Computed values

With DFT (r2SCAN), we obtain for orthorhombic Ba4SrRh2Pd2Ge4H5F in Imm2, #44 a volume of 20.3 Å³/atom. With r²SCAN+rVV10, we obtain for MoO2F2 in Fmm2 a volume of 12.6 Å³/atom. Calculations on monoclinic Hg3TeI4 in Cc, #9 with hybrid DFT (HSE06) yield a computed band gap of 2.45 eV. With the Boltzmann equation for a metal (on r²SCAN's electron-phonon coupling, with PBEsol's spin-orbit correction), we obtain for orthorhombic Sc2SbTe in Pmma, #51 (spin-orbit: if heavy) a phonon-limited resistivity at 300 K in r2SCAN, with any correction for spin-orbit coupling of 24.58 μΩ cm, a phonon-limited resistivity at 300 K along the best direction of 17.26 μΩ cm, a ratio of the highest to the lowest resistivity by direction of 1.91, a mean free path of electrons at 300 K in r2SCAN, with any correction for spin-orbit coupling of 9.8 nm, a Drude lifetime of the electrons at 300 K in r2SCAN, with any correction for spin-orbit coupling of 20.7 fs and a resistivity at 300 K of a square wire 8 nm wide in r2SCAN, with any correction for spin-orbit coupling of 31.9 μΩ cm. With DFT (r2SCAN), we obtain for TmCuO2 in R-3m (remark: 4f moments left out) a net moment of 0.00 μB/atom. With DFT (r2SCAN), we obtain for hexagonal CaNd3Sc4Te8 in P63mc, #186 (remark: 4f moments left out) a net moment of 0.00 μB/atom. With perturbation theory (r²SCAN), we obtain for tetragonal Ag2CdSnTe4 in I-4, #82 (temperature: 300, bands: hse06, carriers: holes, doping: 19) an electronic permittivity, as AMSET was given it of 11.3. Calculations on tetragonal BaAu2O2 in I41/amd, #141 with DFT (r2SCAN) yield an energy of formation of -1.27 eV/atom.